Calculated properties

## wurtzite CdS [P6₃mc], substitutional lithium on the cadmium site
HSE results
(+1/-1) transition level above the valence band: 0.40 eV
(+1/-1) transition level below the conduction band: 1.83 eV

## SrMg₃TiN₄ [I4₁/a], substitutional carbon on the nitrogen site, Wyckoff position 16f (0.08, 0.08, 0.69)
r2SCAN with HSE06 band edges results
(+1/0) donor level above the valence band: 0.73 eV
(+1/0) donor level below the conduction band: 2.86 eV
(0/-1) acceptor level above the valence band: 1.46 eV
(0/-1) acceptor level below the conduction band: 2.14 eV

## Cd₃BeS₄ [P4̄3m], substitutional gadolinium on the cadmium site
HSE results
remark: 4f levels left out
(+1/0) donor level above the valence band: 2.72 eV
(+1/0) donor level below the conduction band: 0.04 eV

## AgIn₂PSe₂ [I4̄m2], substitutional magnesium on the indium site
r2SCAN+rVV10 with HSE06 band edges results
(0/-1) acceptor level above the valence band: 0.06 eV
(0/-1) acceptor level below the conduction band: 0.80 eV